DFT results

According to r²SCAN+rVV10, Sr3BiP (strontium bismuth phosphide) (P21/c, no. 14) has an average partial charge on strontium by Bader partitioning of 1.36 e, an average partial charge on bismuth by Bader partitioning of -2.01 e and an average partial charge on phosphorus by Bader partitioning of -2.08 e.
According to r²SCAN, La2AuZn intermetallic (Fm-3m, no. 225) has a density of states at the Fermi energy including spin-orbit interaction of 0.72 per eV per atom.